Cu2InAlO4 (P2/m) (+0.5% biaxial strain in the (100) plane) was studied in DFT (PBEsol) (remark: doubtful), where its harmonic mean of the directional hole effective masses equals 1.156 m0.
HgPb$_{4}$Te$_{5}$ (C2/m, No. 12) was studied in hybrid DFT (HSE06), where its computed bandgap energy equals 0.31 eV.